Computed values

We ran r2SCAN meta-GGA on ZrAuGa [F-43m] and found that its hole conductivity effective mass (directional harmonic mean) is 0.556 m₀, its G_VRH is 54.28 GPa, its VRH-averaged elastic modulus E is 142.8 GPa, its stiffness matrix element C11 is 180.2 GPa, its stiffness matrix element C12 is 103.4 GPa and its stiffness matrix element C44 is 68.45 GPa.
We ran PBEsol+DMFT on Nb3ReSe8 [Cm] and found that its highest long-lived on-site d-electron moment in the paramagnetic (PM) phase is 0.269 Bohr magnetons, its instantaneous d-shell moment (maximum over sites) is 1.712 Bohr magnetons and its m*/m_band is 1.151.
We ran r²SCAN+D3(BJ)-ATM on Ge at the Al position (GeAl) (site 1 of 2) in In3AlAs4 [Pm] (1 in 4) and found that its calculated energy gap between occupied and unoccupied states is 0.000 eV.
We ran HSE06 hybrid DFT on a (001)-oriented surface of KAlS2 [C2/c] (10.1 Å film) and found that its VBM depth below vacuum is 6.34 eV.